Simulation summary

When gaseous Nb(SiH3)2Cp(CO)3 is calculated with ωB97X-D3(BJ), the net dipole moment is 4.84 D. When Nb randomly substituted for Ti in TiSi2 (titanium silicide) [Fddd, orthorhombic] (2.9 per 100 lattice sites, or 9% of the Ti sites, atoms at rest, averaged over directions) is calculated with LDA + Kubo-Greenwood on PBEsol geometries (remark: the extrapolation to zero broadening is over 20% unsure; may be somewhat high, as the method gives the perfect crystal a resistivity too), the residual (zero-temperature) resistivity is 6.0 μΩ·cm and the concentration-normalised residual resistivity of the defects is 2.1 μΩ cm per % of sites.